{"compound": "In5S5Br", "space_group": "Pmn21", "method": "DD-r2SCANH with spin-orbit coupling", "calculated band gap [eV]": 1.88}
{"compound": "As₂S₂Se", "space_group": "Pnma, no. 62", "method": "DD-r2SCANH with spin-orbit coupling", "calculated band gap [eV]": 3.03, "expt.": "As2S2Se (amorphous): optical gap = 1.79 eV (298 K, glass; edge at 15% transmission, 0.178 cm thick (absorption about 8 cm-1), optical transmission)"}
{"compound": "Mg₃Sb₂", "space_group": "I4̄2d, no. 122", "method": "HSE", "calculated band gap [eV]": 1.69, "expt.": "Mg3Sb2 (P-3m1): band gap = 0.82 eV (0 K)"}
{"compound": "KMo2O4", "space_group": "P1", "method": "HSE", "calculated band gap [eV]": 0.89}